DFT results

According to r²SCAN+rVV10, Co2Si(101) with a Ta(110) overlayer has a work per unit area to separate the interface into two free surfaces of 5.68 J/m2, a shortest distance across the interface of 2.31 Å and a contact potential difference Φ(Ta) − Φ(Co2Si) of -0.0570 eV. At the r²SCAN+rVV10 level, MgO(100) with a CoSi(100) overlayer (remark: this method failed a lab check: work of separation) shows a work per unit area to separate the interface into two free surfaces of 0.777 J/m2. According to r²SCAN+rVV10, Ca2V2O7(001) with a KH(110) overlayer has a work per unit area to separate the interface into two free surfaces of 0.738 J/m2, a shortest distance across the interface of 2.26 Å and an interface dipole (ID) of -0.868 eV. At the r²SCAN+rVV10 level, La2Si2O7(011) with a BaSiN2(010) overlayer shows a work per unit area to separate the interface into two free surfaces of 1.02 J/m2, a shortest distance across the interface of 2.65 Å and an interface dipole (ID) of -0.526 eV. At the r²SCAN+rVV10 level, BeTe(110) with a SrF2(110) overlayer shows a work per unit area to separate the interface into two free surfaces of 0.935 J/m2, a shortest distance across the interface of 1.56 Å and an interface dipole (ID) of -3.44 eV. According to r²SCAN+rVV10, rhombohedral Ga2O3(0001) with a HfTe2(0001) overlayer (remark: this method failed a lab check: work of separation) has a work per unit area to separate the interface into two free surfaces of 0.435 J/m2. According to r²SCAN+rVV10, Li2S(111) with an Yb3Si5(10-10) overlayer (remark: this method failed a lab check: work of separation) has a work per unit area to separate the interface into two free surfaces of 0.852 J/m2. According to r²SCAN+rVV10, GdVO4(110) with an Au(111) overlayer (remark: this method failed a lab check: work of separation) has a work per unit area to separate the interface into two free surfaces of 0.531 J/m2. At the r²SCAN+rVV10 level, ZnAl2S4(110) with a ZnSe(110) overlayer shows a work per unit area to separate the interface into two free surfaces of 0.489 J/m2, a shortest distance across the interface of 2.32 Å and an interface dipole (ID) of 0.0828 eV. According to r²SCAN+rVV10, P-3m1 CaO2H2(0001) on P4/ncc Sr3SiO5(101) has a work per unit area to separate the interface into two free surfaces of 0.891 J/m2, a shortest distance across the interface of 1.34 Å and an interface dipole (ID) of -1.05 eV. At the r²SCAN+rVV10 level, SnO2(110) with a TmAu(110) overlayer (remark: this method failed a lab check: work of separation) shows a work per unit area to separate the interface into two free surfaces of 2.94 J/m2. According to r²SCAN+rVV10, Zr(0001) deposited on Sr-ended SrHfO3(010) (remark: this method failed a lab check: a work of adhesion's change between two substrates) has a reversible work per unit area to separate the interface into two free surfaces of 1.59 J/m2, a min(W_sep, 2γ_metal) of 1.59 J/m2 and a wetting angle θ of 101 °. According to r²SCAN+rVV10, MgO(100) with a TaTe4(100) overlayer (remark: this method failed a lab check: work of separation) has a work per unit area to separate the interface into two free surfaces of 0.310 J/m2. At the r²SCAN+rVV10 level, CaO2(001) with a TiO2(100) [P4_2/mnm] overlayer shows a work per unit area to separate the interface into two free surfaces of 0.509 J/m2, a shortest distance across the interface of 1.94 Å and an interface dipole (ID) of 1.20 eV. At the r²SCAN+rVV10 level, CaO(100) with a Zn(0001) overlayer (remark: this method failed a lab check: work of separation) shows a work per unit area to separate the interface into two free surfaces of 0.727 J/m2. At the r²SCAN+rVV10 level, Cs2PtCl6(111) with an Au(111) overlayer, coincidence cell 2 (remark: this method failed a lab check: work of separation) shows a work per unit area to separate the interface into two free surfaces of 0.410 J/m2. At the r²SCAN+rVV10 level, C2/m Nb2Se(001) on Fm-3m NaCl(100) (remark: this method failed a lab check: work of separation) shows a work per unit area to separate the interface into two free surfaces of 0.365 J/m2. At the r²SCAN+rVV10 level, Sr2TiO4(001) with a CaS(100) overlayer shows a work per unit area to separate the interface into two free surfaces of 1.41 J/m2, a shortest distance across the interface of 2.46 Å and an interface dipole (ID) of 2.07 eV. According to r²SCAN+rVV10, TiSi(001) with a WC(11-20) overlayer, coincidence cell 3 has a work per unit area to separate the interface into two free surfaces of 3.71 J/m2, a shortest distance across the interface of 1.96 Å and a contact potential difference Φ(WC) − Φ(TiSi) of 0.943 eV. According to r²SCAN+rVV10, MgS(100) with an A15 W(100) overlayer, coincidence cell 2 (remark: this method failed a lab check: work of separation) has a work per unit area to separate the interface into two free surfaces of 1.47 J/m2. At the r²SCAN+rVV10 level, P(010) with a cubic ZnS(110) overlayer shows a work per unit area to separate the interface into two free surfaces of 0.266 J/m2, a shortest distance across the interface of 3.36 Å and an interface dipole (ID) of 0.0247 eV. According to r²SCAN+rVV10, CaCd2Sb2(0001) with a ZnSe(110) overlayer has a work per unit area to separate the interface into two free surfaces of 0.497 J/m2, a shortest distance across the interface of 2.71 Å and an interface dipole (ID) of 0.471 eV. According to r²SCAN+rVV10, Te2SO7(010) with a PbCl2(100) overlayer has a work per unit area to separate the interface into two free surfaces of 0.313 J/m2, a shortest distance across the interface of 2.59 Å and an interface dipole (ID) of 0.495 eV. According to r²SCAN+rVV10, cubic CdS(100) with a VN(100) overlayer (remark: this method failed a lab check: work of separation) has a work per unit area to separate the interface into two free surfaces of 0.859 J/m2.